DFT results

Crystal  Symmetry  Case  Functional  Remark  Result
trigonal Hf2NbS3Te3  P3m1, trigonal  Ta-for-Nb substitution (Ta(Nb)), site fraction 1/4  optB88-vdW  doubtful: it includes the strain energy of another functional's geometry  substitution energy 0.2 eV
La2ZnVO6  R-3  (11-20) surface, 5.6 Å film  r2SCAN  -  electron affinity 2.7 eV